Computed values

According to LC-ωPBE-D3(BJ)/SMD//B3LYP-D4, the aqueous cleavage of the Si-O bond of Si(OSiH3)2(SiH3)-OSiH3 (a cluster model of silicon's native oxide) by acid hydrolysis with H3O⁺ (associative attack at 1 molar etchant, with 3 more water molecules included explicitly) (remark: this method missed its lab check; probably too high, as the hydronium must stay beside the bond) has a Gibbs energy barrier at 25 °C (largest rise from the reactants or any minimum reached first) of 96.0 kJ/mol and a log10 of the Eyring rate per bond in s⁻¹ (25 °C, 1 mol/L of etchant) of -4.0.

According to r2SCAN-D4/SMD//B3LYP-D4, the splitting of SiH₂(GeH₃)-GeH₃ (model cluster for SiGe) at its Si–Ge bond by the OH⁻ anion together with the N(CH₃)₄⁺ cation in aqueous medium (associative mechanism, 3 additional explicit waters, preformed etchant complex at 1 mol/L) (remark: this method missed its lab check; the change with temperature is unreliable; a structure keeps a stray imaginary mode; the vibrations don't confirm a saddle; ωB97M-V's barriers for Ge and SiGe are far above those from measured etch rates) has a log10 of the Eyring rate per bond in s⁻¹ (80 °C, 1 mol/L of preassociated etchant) of 3.9.

At the rev-vdW-DF2//r2SCAN+rVV10 level, the reaction [C6H6N]* + MoCl5 → Cl* + [C6H6N]MoCl4 at a full inhibitor layer of aniline (bound by aniline + OH* → C6H6N* + H2O; 2.7 per nm²), less one molecule per cell, on amorphous TiO₂ with 4.1×10¹⁴ OH/cm² (lateral cell area: 1.46 nm²) (remark: not checked against measurements; from a constrained structure, not a true saddle; one patch of a glass that a learned potential made; the products lie above the transition state) shows a transition-state energy (relative to the separated reactants) of -1.45 eV.

According to r2SCAN+rVV10//rev-vdW-DF2, CH₂CHC(C)O(ads) → CHCHC(C)O(ads) + H(ads) on the Ru(10-15) surface (remark: the same calculation in rev-vdW-DF2 missed its lab check) has an activation barrier from the adsorbed reactant of 0.97 eV.

At the PBEsol + defect scattering theory level, Fe_Al in Al₃Sc (space group Pm-3m) (remark: not checked against measurements; the functionals differ widely) shows a residual resistivity in the dilute limit of 16.5 μΩ cm per at.%.

According to a collision-limit estimate on ωB97M-V//PBE0-D3(BJ), the gas-phase reaction SiF3(OAc) → SiF3 + OAc (remark: not checked against measurements) has a log10 of an upper bound on the high-pressure rate constant in s⁻¹ (200 °C) of -39.2, a log10 of an upper bound on the high-pressure rate constant in s⁻¹ (300 °C) of -28.9 and a log10 of an upper bound on the high-pressure rate constant in s⁻¹ (400 °C) of -21.7.

At the LAK ΔSCF on r2SCAN geometries level, the nearest metal to an H on metal at an O vacancy holding two H (charge +2) in In-Ga-Zn oxide (amorphous, 1:3:2 metal atomic ratio) (remark: not checked against measurements; a learned potential made the glass; without the cell's charged background, about 0.2 eV higher per unit of positive charge; some sites include a lasting rearrangement of the glass) shows a core-level Ga 2p binding-energy shift (relative to its element's mean in the defect-free film, mean over 6 sites where that is Ga) of 0.44 eV, a core-level Ga 2p binding-energy shift (relative to its element's mean in the defect-free film, lowest of 6 sites where that is Ga) of -0.20 eV and a core-level Ga 2p binding-energy shift (relative to its element's mean in the defect-free film, highest of 6 sites where that is Ga) of 0.89 eV.

At the r2SCAN+rVV10 level, Hf₀.₅Zr₀.₅O₂ (polar orthorhombic, Pca2_1) co-doped with Y on 6.25% and Ga on 6.25% of cation sites, with charge-compensating vacancies on 3.12% of the O sublattice (at zero stress, one Hf₁₄Zr₁₄Y₂Ga₂O₆₂ SQS realization, spatially uniform switching, roles of polar and spacer layers exchanged) shows a volume per cation site (at the transition state) of 33.96 Å³ and a calculated band gap (at the transition state) of 4.16 eV.

According to r2SCAN+rVV10//rev-vdW-DF2, Mo(OH)(ads) → MoO(ads) + H(ads) on the Mo(321) surface (remark: the same calculation in rev-vdW-DF2 missed its lab check) has an activation barrier from the adsorbed reactant of 1.04 eV.

According to HSE06 ΔSCF on r2SCAN+rVV10 geometries, a Cl atom (in Cl3Hf; bonded to Hf) of the adsorbed product of the step HfCl4 → HfCl3* + Cl* on clean rutile SnO₂(110) (surface coverage 0.78 nm⁻²) (remark: not checked against measurements; the product may have lower forms) has a core-level Cl 2p3/2 binding-energy shift (relative to Cl bonded to Hf in gaseous HfCl4) of -0.89 eV.

According to DFT-r2SCAN, Cu on one Al site paired with F displaced from the center of a second, vacant Al site in Al (space group Fm-3m) (108-site supercell, pair separation 3.28 Å, lattice-site separation 3.99 Å, 2 common host neighbors, F coordinated by 3 Al) (remark: this method missed its lab check on indium's pairs in Cu and Ag; may include binding to the vacancy beside F; may not be converged with the k-mesh) has a binding energy (positive if they attract) of 0.025 eV.

According to DFT-r2SCAN, Cu on Ni's site in NiSi2 (space group Fm-3m) (remark: the real crystal may never be dilute in its defects) has a relaxation volume (192-site supercell) of 5.4 Å³, a distance from the defect atom to the nearest Si atom of 2.38 Å and a Bader charge of the Cu defect atom of -0.67 e.